DFT results

Within r²SCAN, intermetallic Fe$_5$CoGa$_2$ in R3m (remark: the crystal is unstable) is found to have an energy released in the reaction with solid sulfur of 2.587 eV per S atom. the molybdenum cobalt arsenide MoCoAs in Pnma was studied in r²SCAN (remark: the crystal is unstable), where its energy released in the reaction with solid sulfur equals 1.49 eV per S atom. Within r²SCAN, YFe2Ge2 in I4/mmm is found to have an energy released in the reaction with solid sulfur of 2.59 eV per S atom and a first-stage gravimetric S uptake capacity of 9.3 %. Within r²SCAN, Fe4Ni15Rh in P4/mmm (remark: the crystal is unstable) is found to have an energy released in the reaction with solid sulfur of 1.355 eV per S atom.